DFT results

Compound & Space group & Theory & G [GPa] & Young's modulus [GPa] \\
\hline
AgCu2SbTe4 & I-42m & r²SCAN+rVV10 & 18 & 47 \\